DFT results

Formula & Space group & System & Theory & Remark & Result \\
\hline
MnNiGa4 & P4/mmm & - & PET-OMat-S (machine-learned potential) & - & volume 15 Å³/atom \\
intermetallic Nb₂WCo₄Ag & Pmmm & -1.5% uniaxial strain along [100] & PET-OMat-S (machine-learned potential) & - & energy relative to the unstrained cell 1.128 meV/atom; uniaxial stress, positive in tension -1.714 GPa \\
trifluorochlorosilane & Cmc2₁ & at 3 GPa & LDA & doubtful & hole mass (harmonic mean over directions) 2.490 m_e \\
scandium bismuth iron oxide (ScBi₃Fe₂O₉) & C2/m & - & HSE06 & doubtful & computed band gap 0.7 eV \\
Mg3Sn3Se2Te4 & C2/m & +2% uniaxial strain along [001] & HSE06 & - & lattice constant a 18.53 Å; lattice constant b 4.258 Å; lattice constant c 8.811 Å; density 5.405 g/cm³; mean distance to the nearest neighbour 2.896 Å; shortest distance from Te to its first shell of neighbours 2.932 Å \\
erbium copper arsenide (ErCu₂As₂) & P-3m1 & - & MACE-MPA-0 (machine-learned potential) & - & shear modulus (Hill average) 32.21 GPa; Young's modulus (Hill average) 87.07 GPa; elastic constant C11 157.6 GPa; elastic constant C12 63.02 GPa; elastic constant C13 66.96 GPa; elastic constant C33 171.5 GPa \\
HHgOF & Pmn21 & on the lattice of HCdOF & HSE06 & - & computed smallest direct gap 1.730 eV \\
γ-Nb₄N₃ & - & -0.75% uniaxial strain along [110] & PET-OMat-S (machine-learned potential) & - & energy relative to the unstrained cell 0.638 meV/atom; uniaxial stress, positive in tension -2.265 GPa \\
hexagonal close-packed rhodium metal & - & - & r²SCAN & - & density of states within about 0.2 eV of the Fermi level 1.639 states/eV per atom \\
rubidium nickel oxide (Rb₃NiO₂) & P4₂/mnm & +2.25% uniaxial strain along [110] & r²SCAN & - & volume 24 Å³/atom \\
intermetallic V₂TaMn₃ & P4/mmm & - & GGA-PBEsol & - & volume 12 Å³/atom \\
SnCdTeSe & P4/mmm & at 1 GPa & GGA-PBEsol & - & density of states within about 0.2 eV of the Fermi level 0.183 states/eV per atom; mean Fermi velocity 7.680 10⁵ m/s \\
intermetallic Fe₅InAl₄ & P4/mmm & - & GGA-PBEsol & - & magnetic moment 0.5 μB/atom \\
intermetallic Ta₃Pd & Cmcm & - & HSE06 & - & computed band gap 0.0 eV \\
rhodium diantimonide & P2₁/c & - & CAM-B3LYP & - & computed band gap 2.4 eV \\
Hg₃Mg₅S₇Se & P3m1 & - & PET-MAD-S 1.6 (machine-learned potential) & without LO-TO splitting & highest zone-center phonon 382 cm-1 \\